Calculated properties

[DFT (LDA)] charge-compensated V-doped monoclinic ZrO2 (P21/c) with V on 12.5% of the metal sites and metal vacancies on 3.12% of the metal sites, fully relaxed, single Zr27V4O64 SQS: average low-frequency dielectric constant at constant strain = 21.3, lowest principal static κ at fixed strain = 17.6, intermediate principal low-frequency dielectric constant at constant strain, ionic plus electronic = 22.5, largest principal static dielectric constant at fixed strain = 23.7
[RPBE//r2SCAN+rVV10] Si0.5Ge0.5(100)-(2×1), with one H on each dimer atom, etch step H(g) → H (on its neighbour Ge), with the surface's Ge-Ge parted (the first reaction of H• near the Ge-Ge back bond of (*Ge)2GeH2; once the site has reacted with 1 H2), 1.22 nm² cell (remark: not checked against measurements; one random arrangement of the alloy): product energy with respect to the separated reactants = -0.81 eV
[PBE0-D3(BJ)//ωB97X-D3(BJ)] reaction CH2ClI(g) + e⁻ → CH2Cl⁺(g) + I(g) + 2e⁻: thermochemical threshold Eth(0 K) = 10.92 eV
[HSE06 at r2SCAN's lattice] monoclinic zirconia, Si_Zr-Ti_Zr pair, charge 0, C1 symmetry, local vibrational mode: the 2nd highest of 3, mainly a stretch of O-Si (remark: its lab check passed, but had no case like this; the structure may be metastable in r2SCAN): vibrational frequency in the harmonic approximation = 888 cm⁻¹